Simulation summary

Task: estimate the the study of adsorption in HSE06 (starting from r²SCAN+rVV10's structures) result for the (130) surface of CsCuHfSe3 (space group Cmcm) (slab: large).
Answer: E_ads of CO (HSE06) -0.61 eV

Task: estimate the r²SCAN+rVV10 result for Al4 Se11 Si2 Te3 Tl8 (space group P1, No. 1).
Answer: volume 29.7 A^3/atom

Q: What does DFT-r2SCAN give for an As30 Ba1 Cs1 La32(110) slab (space group P422, No. 89) (remark: perhaps lowered by a distortion)?
A: The E_surf is 0.73 J/m².

Task: estimate the DFT-r2SCAN result for an Al1 As4 B1 In2(001) slab (space group I-4, No. 82).
Answer: E_surf 0.79 J/m²

Q: What does DFT-r2SCAN give for Ru5ZnAl6 (space group Immm)?
A: The calculated E_gap is 0.00 eV.

Task: estimate the r²SCAN+rVV10 result for Cd1 Cu2 S1 Sn1 Te3 (space group Cm, No. 8).
Answer: crystallographic density D_x 5.88 g/cm3, E_compound − E_competing phases 32 meV/atom and cohesive energy (E_coh) 3.25 eV per atom

Task: estimate the DFT-r2SCAN result for a neutral Nb vacancy in Nb13Co11Ge12 (space group Pm).
Answer: net moment change per monovacancy (ΔM_vac) 0.05 μB

Q: What does DFT-r2SCAN give for Fe1 Ni3 (space group Cmmm, No. 65)?
A: The crystallographic density D_x is 8.86 g/cm3, the E_compound − E_competing phases is 39 meV/atom, the cohesive energy (E_coh) is 4.75 eV per atom and the DOS(E_F) is 0.70 per eV per atom.

Q: What does DFT-r2SCAN give for a Ca1 S4 Y2(310) slab (space group Fd-3m, No. 227)?
A: The E_surf is 0.75 J/m².

Q: What does DFT-r2SCAN give for Co2Zn (space group I4/mmm)?
A: The incompressibility is 165 GPa.

Q: What does r²SCAN+rVV10 give for Bi3 K1 Li2 Pt2 Rh2 Te2 Zr3 (space group P-4m2, No. 115)?
A: The crystallographic density D_x is 8.62 g/cm3, the E_compound − E_competing phases is 141 meV/atom and the cohesive energy (E_coh) is 4.74 eV per atom.

Q: What does DFT-r2SCAN give for a C3 Ti1 Zr2(131) slab (space group C2/m, No. 12)?
A: The E_surf is 1.67 J/m².

Q: What does DFT-r2SCAN give for cesium hexafluoroniobate(V) (space group R-3, No. 148)?
A: The magnetization M is 0.00 μB per atom.

Task: estimate the r²SCAN+U+rVV10 result for a Ca1 F5 Ti1(11-2) slab (space group C2/c, No. 15).
Answer: E_surf 0.59 J/m²

Q: What does DFT-r2SCAN give for Os1 Ra1 Sc2 (space group R-3m, No. 166)?
A: The volume is 30.6 A^3/atom.

Task: estimate the DFT-r2SCAN result for Ni9Pt (space group I4/mmm).
Answer: volume 11.6 A^3/atom

Task: estimate the r²SCAN+rVV10 result for Ba2 Ge1 Sr2 Te2 (space group I-4, No. 82).
Answer: formation energy -1.43 eV per atom

Task: estimate the r²SCAN+rVV10 result for O10 P2 Zn5 (space group I-42d, No. 122).
Answer: magnetization M 0.00 μB per atom

Q: What does DFT-r2SCAN give for Mg2 Ru1 Si2 (space group C2/m, No. 12)?
A: The crystallographic density D_x is 4.08 g/cm3, the E_compound − E_competing phases is 30 meV/atom, the cohesive energy (E_coh) is 4.18 eV per atom and the DOS(E_F) is 0.36 per eV per atom.

Q: What does DFT-r2SCAN give for Ba2 Nb2 O10 Ta1 Tl1 (space group Cmcm, No. 63)?
A: The formation energy is -2.95 eV per atom.

Q: What does DFT-r2SCAN give for the neutral point defect V(B) in stillwellite-type BaBAsO5?
A: The net moment change per monovacancy (ΔM_vac) is 1 μB.

Q: What does DFT-r2SCAN give for Pt1 Rh1 Sb1 (space group Pnma, No. 62)?
A: The magnetization M is 0.00 μB per atom.

Task: estimate the DFT-HSE06 result for Ca2 Dy1 O6 Ta1 (space group Pc, No. 7) (remark: 4f levels left out).
Answer: calculated E_gap 6.12 eV

Task: estimate the DFT-r2SCAN result for Ge1 Ni4 Sc1 (space group F-43m, No. 216).
Answer: magnetization M 0.00 μB per atom

Q: What does DFT-r2SCAN give for Hf12 O23 (space group Cm, No. 8)?
A: The formation energy is -3.68 eV per atom.

Q: What does r²SCAN+rVV10 give for Cl2 Cs4 Pd1 Te2 (space group Cmmm, No. 65)?
A: The incompressibility is 22 GPa.

Task: estimate the r²SCAN+rVV10 result for In (space group P4/mmm).
Answer: magnetization M 0.00 μB per atom

Task: estimate the DFT-r2SCAN result for Rb2CuAs (space group Cmcm).
Answer: calculated E_g^dir 1.31 eV and calculated E_g^SOC 1.31 eV

Q: What does DFT-r2SCAN give for a C4 Hf3 W1(10-10) slab (space group P63/mmc, No. 194)?
A: The E_surf is 2.59 J/m².

Task: estimate the optB86b-vdW result for Cu1 Lu1 O2 (space group R-3m, No. 166).
Answer: volume 14.6 A^3/atom

Task: estimate the DFT-r2SCAN result for Pt9 Rh15 Sn4 (space group C2/m, No. 12).
Answer: magnetization M 0.00 μB per atom

Task: estimate the DFT-HSE06 result for barium metaniobate (space group Fddd, No. 70).
Answer: formation energy -2.93 eV per atom